[DFT-PBEsol] TaUBiO6 (P-1): cell volume per atom = 13 Å³ per atom
[DFT-r2SCAN] Mn2Fe3Co (P4mm): cell volume per atom = 12 Å³ per atom
[r2SCAN+rVV10] BaZnAsF (P4/nmm): cell volume per atom = 21 Å³ per atom
[r2SCAN+U+rVV10] CrInO3 (R3c): cell volume per atom = 11 Å³ per atom
[r2SCAN+rVV10] AuLi5Sb2 (R-3m): cell volume per atom = 20 Å³ per atom
[DFT-r2SCAN] AlHTe (Cmc2_1): cell volume per atom = 24 Å³ per atom
[r2SCAN+U] Co2Cs2O5 (R32): cell volume per atom = 22 Å³ per atom
[DFT-r2SCAN] RuPO4 (Cmcm): cell volume per atom = 11 Å³ per atom
[DFT-r2SCAN] Ga2Mn3O8 (C2/m): cell volume per atom = 11 Å³ per atom
[DFT-r2SCAN] LuWB4 (Cmmm): cell volume per atom = 10 Å³ per atom
[DFT-PBE] YRhTe (Pnma): cell volume per atom = 22 Å³ per atom
[r2SCAN+U+rVV10] Mn3O6H5 (P1): cell volume per atom = 9 Å³ per atom
[DFT-r2SCAN] Gd2BaO4 (Fd-3m): cell volume per atom = 18 Å³ per atom
[DFT-r2SCAN] Mn6Th4Ge4C3 (Pmmm): cell volume per atom = 18 Å³ per atom
[DFT-r2SCAN] Cr2NCl (Pna2_1): cell volume per atom = 17 Å³ per atom
[DFT-r2SCAN] NaTlBi2 (P4/mmm): cell volume per atom = 30 Å³ per atom